GaAl₃Sb₂As₂ (Amm2), Sbᵢ⁰, calculated in a cell of 32 atoms by DFT-PBEsol => displacement d_max of the most displaced host atom 2.010 Å